GGA-PBE predicts that cubic lead metasilicate (Pm-3m) (using the PbGeO3 cell parameters) has a min. optical phonon freq. at Γ (imag. as negative) of -257.9 cm^-1.

GGA-PBEsol predicts that ScGaN2 (P4/mmm) has a min. optical phonon freq. at Γ (imag. as negative) of 104.4 cm^-1.

LDA predicts that Ge2SbGaS5 (P3m1) has a min. optical phonon freq. at Γ (imag. as negative) of -46.88 cm^-1.

SevenNet-0 (machine-learned potential) predicts that orthorhombic Nb2RuIrO8 (niobium ruthenium iridium oxide) (Cmmm) has a min. optical phonon freq. at Γ (imag. as negative) of -65.14 cm^-1.

PET-MAD-S 1.6 (machine-learned potential) predicts that orthorhombic Pt3Cu intermetallic (Pmmm) has a min. optical phonon freq. at Γ (imag. as negative) of 74.72 cm^-1.

Tersoff (force field) gives Ge7Si3 (R3m) a min. optical phonon freq. at Γ (imag. as negative) of 65.60 cm^-1.

vdW-DF gives monoclinic VNb intermetallic (P2_1/m) a min. optical phonon freq. at Γ (imag. as negative) of 116.1 cm^-1.

MACE-MPA-0 (machine-learned potential) gives hexagonal Ni7Al2Ge2 (nickel aluminum germanide) (P-6m2) a min. optical phonon freq. at Γ (imag. as negative) of 47.94 cm^-1.